Simulation summary

| Compound | Space group | System | Theory | Remark | k at 589 nm |
|---|---|---|---|---|---|
| Li4CdN2 | #12 | +2.4% biaxial strain in the (0001) plane, other dimensions held | MN15-L | doubtful | 0.370 |
| In2Al2PAs3 | #65 | - | DFT-r2SCAN | doubtful | 1.147 |